Q: What does SCAN give for KGaTe2 (#140)?
A: The harmonic mean of the directional hole effective masses is 0.601 m0.

Q: What does GGA-PBEsol give for Lu2Sc2S3O4 (#38)?
A: The harmonic mean of the directional hole effective masses is 0.740 m0, the modulus of rigidity (Hill average) is 53.90 GPa, the VRH Young's modulus is 139.7 GPa, the maximum zone-centre vibrational frequency of the computational cell is 569.7 cm-1, the Lu4S3O4–Sc4S3O4 mixing energy (Amm2 endmembers as reference) is -0.221 meV atom⁻¹ and the ν (Hill average) is 0.296.

Q: What does GLLB-SC give for ZnCN2 (R-3m) (remark: doubtful)?
A: The harmonic mean of the directional hole effective masses is 0.899 m0.

Q: What does HISS give for AgCuGa2SeSTe2 (P1)?
A: The harmonic mean of the directional hole effective masses is 0.291 m0, the modulus of rigidity (Hill average) is 24.75 GPa, the VRH Young's modulus is 64.74 GPa, the maximum zone-centre vibrational frequency of the computational cell is 334.3 cm-1, the AgCuGa2Se2Te2–AgCuGa2S2Te2 mixing energy (C2 endmembers as reference) is -0.808 meV atom⁻¹ and the ν (Hill average) is 0.308.